DFT results

SCAN run on PbFeBa2S6 [P4/mmm] finished: density of states within about 0.2 eV of the Fermi level = 0.512 states/eV per atom, spin polarisation near the Fermi level = -23.73 %, largest spin moment on one atom = 3.159 μB
PBEsol run on AgLa3O6 [P2/m], keeping the La3CuO6 lattice finished: computed band gap = 1.23 eV
rev-vdW-DF2 run on HgF (mercurous fluoride) [I4/mmm], P = 1 GPa finished: lowest optical phonon at the zone centre (negative if imaginary) = 44.11 cm⁻¹
LDA run on PtS [P42/mmc], +1.5% biaxial strain in the (001) plane finished: lowest optical phonon at the zone centre (negative if imaginary) = 104.6 cm⁻¹
PBE0@PBE run on ordered Hg0.375Mg0.625S0.875Se0.125 [P3m1], (0001) plane strained biaxially by +1% finished: computed band gap = 2.19 eV
r2SCAN run on AlPtAgTi [I-4m2], keeping the TiCoPtAl lattice finished: density of states within about 0.2 eV of the Fermi level = 0.337 states/eV per atom, mean Fermi velocity = 2.545 10⁵ m/s
PBEsol run on Ru2IrSc [P4/mmm] finished: lowest optical phonon at the zone centre (negative if imaginary) = 107.6 cm⁻¹
GW (G0W0 from r2SCAN) run on BaCaSc4O8 [F-43m] finished: computed smallest direct gap = 6.140 eV